## trigonal Te (P3221), neutral H interstitial, 27-atom cell, from the pure elements
DFT-PBEsol results
remark: doubtful
formation energy: 1.00 eV

## GaAlPAs (Pmm2), Va<sub>Ga</sub><sup>0</sup>, 32-site supercell, all Δμ = 0 relative to the elemental phases
DFT (LDA) results
remark: doubtful: it includes the strain energy of another functional's geometry
formation energy: 4.24 eV

## Ta<sub>3</sub>VO<sub>10</sub> (Amm2), Va<sub>O</sub><sup>0</sup> (site 5 of 6), 28-site supercell, all Δμ = 0 relative to the elemental phases
DFT-PBE results
formation energy: 4.54 eV

## lithium niobite (LiNbO<sub>2</sub>), O<sub>i</sub><sup>0</sup>, 32-site supercell, all Δμ = 0 relative to the elemental phases
DFT-r2SCAN results
formation energy: 1.40 eV

## IrCoCuAl<sub>3</sub> (P4mm), Co<sub>Al</sub><sup>0</sup> (next to 6 Al, 4 Co and 4 Ir), 24-site supercell, all Δμ = 0 relative to the elemental phases
DFT-PBEsol results
formation energy: 2.04 eV

## MgCdZnO<sub>3</sub> (P3m1), Zn<sub>Mg</sub><sup>0</sup>, 24-site supercell, all Δμ = 0 relative to the elemental phases
PET-OMAD-S (machine-learned potential) results
formation energy: 2.80 eV

## ZrMoPt<sub>4</sub>Si<sub>6</sub> (Pm), Va<sub>Pt</sub><sup>0</sup> (site 1 of 4), 24-site supercell, all Δμ = 0 relative to the elemental phases
DFT (LDA) results
remark: doubtful: it includes the strain energy of another functional's geometry
formation energy: 3.15 eV

## Ba<sub>2</sub>OTe (C2/m), Va<sub>O</sub><sup>0</sup>, (11-20) biaxial strain ε = +0.75% (indexed on the ordered crystal's axes), 36 atoms per cell, elemental reference states
MACE-MPA-0 (machine-learned potential) results
formation energy: 4.67 eV

## cinnabar-type HgSe (P3<sub>1</sub>21), Se<sub>Hg</sub><sup>0</sup>, 24-atom cell, Se-rich growth conditions
DFT-PBE results
remark: doubtful: it includes the strain energy of another functional's geometry
formation energy: 0.84 eV

## alpha-Ge<sub>3</sub>N<sub>4</sub>, Va<sub>N</sub><sup>0</sup> (site 3 of 4), 28-atom cell, Ge-rich growth conditions
DFT (LDA) results
remark: doubtful: it includes the strain energy of another functional's geometry
formation energy: 2.74 eV

## face-centered cubic Al, Va<sub>Al</sub><sup>0</sup>, 36-site supercell, all Δμ = 0 relative to the elemental phases
DFT-PBEsol results
formation energy: 0.71 eV
expt.: Al (fcc, Fm-3m): vacancy formation energy = 0.67 eV (weighted average of published experiments)

## In<sub>3</sub>GaP<sub>3</sub>Sb (Pm), Sb<sub>In</sub><sup>0</sup> (next to 3 P and 1 Sb), 32-site supercell, all Δμ = 0 relative to the elemental phases
DFT-PBEsol results
formation energy: 1.61 eV

## InGa<sub>3</sub>O<sub>6</sub> (Cm), Va<sub>Ga</sub><sup>0</sup> (site 1 of 3), 30-site supercell, all Δμ = 0 relative to the elemental phases
PBEsol+D3 results
remark: doubtful: it includes the strain energy of another functional's geometry
formation energy: 9.03 eV

## In<sub>5</sub>Ga<sub>3</sub>Se<sub>5</sub>S<sub>3</sub> (P1), Va<sub>Se</sub><sup>0</sup> (site 4 of 5), 32-site supercell, all Δμ = 0 relative to the elemental phases
optB86b-vdW results
remark: doubtful: it includes the strain energy of another functional's geometry
formation energy: 2.26 eV

## CdSnAs<sub>2</sub> (R-3m), As<sub>Sn</sub><sup>0</sup>, 28-site supercell, all Δμ = 0 relative to the elemental phases
DFT-PBEsol results
formation energy: 0.48 eV

## LiHg<sub>3</sub> (P6<sub>3</sub>/mmc), H<sub>i</sub><sup>0</sup>, biaxially strained by +1.2% in the (0001) plane, supercell of 24 atoms, mercury-rich
DFT-r2SCAN results
formation energy: 1.46 eV

## Ta<sub>4</sub>NbN<sub>5</sub> (P-6m2), Va<sub>Ta</sub><sup>0</sup> (site 1 of 2), 40-site supercell, all Δμ = 0 relative to the elemental phases
r2SCAN+SOC results
remark: doubtful: it includes the strain energy of another functional's geometry
formation energy: 3.76 eV

## ScHf<sub>2</sub>C<sub>3</sub> (P-3m1), Va<sub>Hf</sub><sup>0</sup>, 24-site supercell, all Δμ = 0 relative to the elemental phases
PET-OMAD-S (machine-learned potential) results
formation energy: 9.80 eV

## Mg<sub>2</sub>BiSb<sub>3</sub>O<sub>12</sub> (Cmm2), Va<sub>O</sub><sup>0</sup> (site 2 of 6), 36-site supercell, all Δμ = 0 relative to the elemental phases
DFT-PBEsol results
formation energy: 3.49 eV

## TiMoN<sub>2</sub> (Pmm2), Mo<sub>Ti</sub><sup>0</sup>, 32-site supercell, all Δμ = 0 relative to the elemental phases
DFT-PBEsol results
formation energy: 2.33 eV

## TiTaNbC<sub>3</sub> (Imm2), Nb<sub>Ti</sub><sup>0</sup>, 30-site supercell, all Δμ = 0 relative to the elemental phases
DFT-r2SCAN results
remark: doubtful: it includes the strain energy of another functional's geometry
formation energy: 0.99 eV

## LiGaSe2 (R3m), neutral Se interstitial, 28-atom cell, from the pure elements
MACE-MPA-0 (machine-learned potential) results
formation energy: 1.04 eV

## In<sub>2</sub>Al<sub>2</sub>PAs<sub>3</sub> (R3m), Va<sub>As</sub><sup>0</sup> (next to 4 In), 32-site supercell, all Δμ = 0 relative to the elemental phases
revPBE results
remark: doubtful: it includes the strain energy of another functional's geometry
formation energy: 1.50 eV

## WMoS2Se2 (P3m1), neutral Mo vacancy, 24-atom cell, from the pure elements
SevenNet-0+D3(BJ) (machine-learned potential) results
formation energy: 4.51 eV